Calculated properties

According to r2SCAN shifted to the HSE06 gap, InZnAgF6 [P-31c] has an onset of direct absorption at 1 per μm of 4.17 eV, a calculated onset above band gap of 0.60 eV, an onset of direct absorption at 10 per μm of 7.09 eV, a direct absorption at 589 nm of 0.00 per μm and an efficiency of an ideal solar cell 0.5 μm thick by direct absorption of 0.1 %.
At the r2SCAN shifted to the HSE06 gap level, Na2BeB2O5 [C2/c] shows an onset of direct absorption at 1 per μm of 7.16 eV, a calculated onset above band gap of 0.40 eV, an onset of direct absorption at 10 per μm of 8.29 eV, a direct absorption at 589 nm of 0.00 per μm and an efficiency of an ideal solar cell 0.5 μm thick by direct absorption of 0.0 %.
According to r2SCAN shifted to the HSE06 gap, Li3Sc(BO3)2 [P21/c] has an onset of direct absorption at 1 per μm of 6.93 eV, a calculated onset above band gap of 0.23 eV, an onset of direct absorption at 10 per μm of 7.17 eV, a direct absorption at 589 nm of 0.00 per μm and an efficiency of an ideal solar cell 0.5 μm thick by direct absorption of 0.0 %.
At the r2SCAN+U shifted to the HSE06 gap level, CrAgO2 [P2/c] shows an onset of direct absorption at 1 per μm of 3.47 eV, a calculated onset above band gap of 0.36 eV, an onset of direct absorption at 10 per μm of 3.83 eV, a direct absorption at 589 nm of 0.00 per μm and an efficiency of an ideal solar cell 0.5 μm thick by direct absorption of 1.3 %.